First-principles data

Al-terminated θ-CuAl2(110) with 4.3 Cl atoms per nm², deposited at random and annealed, mean of 2 samples, cut with its top layer 1.35 Å above the next (Al) layer, termination variant 1, 163 Å² surface cell | r²SCAN (remark: not checked against measurements) | fraction of reflected electrons that keep their in-plane wavevector: 0.56 | fraction of electrons reflected into another band: 0.40
I4/mmm Pt2Si(112) with one adsorbed F atom per cell, 137 Å² surface cell | r²SCAN (remark: not checked against measurements) | fraction of reflected electrons that keep their in-plane wavevector: 0.92 | fraction of electrons reflected into another band: 0.31
hcp Ru(0001) under a monolayer of hexagonal BN, surface cell area 101 Å² | r²SCAN (remark: not checked against measurements) | fraction of reflected electrons that keep their in-plane wavevector: 1 | fraction of electrons reflected into another band: 0.13
CsCl-type NiAl(110) + 1 adsorbed N atom per cell, surface cell area 93 Å² | r²SCAN (remark: not checked against measurements) | fraction of reflected electrons that keep their in-plane wavevector: 0.64 | fraction of electrons reflected into another band: 0.03
body-centered cubic W(110) with one adsorbed N atom in each surface cell, surface cell area 114 Å² | r²SCAN (remark: not checked against measurements) | fraction of reflected electrons that keep their in-plane wavevector: 0.70 | fraction of electrons reflected into another band: 0.20
F-covered fcc Al(111), 8.1 F atoms nm⁻², random deposition followed by annealing, averaged over 2 configurations, surface cell area 111 Å² | r²SCAN (remark: not checked against measurements) | fraction of reflected electrons that keep their in-plane wavevector: 0.36 | fraction of electrons reflected into another band: 0.09
Pmmn Cu3Al(100) with 7.6 O atoms per nm², deposited at random and annealed, mean of 2 samples, 92 Å² surface cell, with the a axis shorter than b | r²SCAN (remark: not checked against measurements) | fraction of reflected electrons that keep their in-plane wavevector: 0.39 | fraction of electrons reflected into another band: 0.58
Cl adatom on fcc Cu(100), one per surface cell, surface cell area 102 Å² | r²SCAN (remark: not checked against measurements) | fraction of reflected electrons that keep their in-plane wavevector: 0.78 | fraction of electrons reflected into another band: 0.00
fcc Rh(110) with 16.3 O atoms per nm², deposited at random and annealed, mean of 2 samples, 123 Å² surface cell | r²SCAN (remark: not checked against measurements; a lower electronic state was found but not used) | fraction of reflected electrons that keep their in-plane wavevector: 0.24 | fraction of electrons reflected into another band: 0.53
fluorite PtAl2(110) with one adsorbed H atom per cell, 148 Å² surface cell | r²SCAN (remark: not checked against measurements) | fraction of reflected electrons that keep their in-plane wavevector: 0.85 | fraction of electrons reflected into another band: 0.26
Pd/Si-terminated Fe2P-type Pd2Si(0001) with one adsorbed O atom per cell, cut with its top layer 1.75 Å above the next (Pd/Si) layer, termination variant 1, 145 Å² surface cell | r²SCAN (remark: not checked against measurements) | fraction of reflected electrons that keep their in-plane wavevector: 0.80 | fraction of electrons reflected into another band: 0.20
face-centered cubic Rh(100) coated with a thin melt-quenched TaN film, layer with 43 atoms nm⁻², mean of 2 structures, cell cross-section 116 Å² | r²SCAN (remark: not checked against measurements; a learned potential made the layer) | fraction of reflected electrons that keep their in-plane wavevector: 0.45 | fraction of electrons reflected into another band: 0.43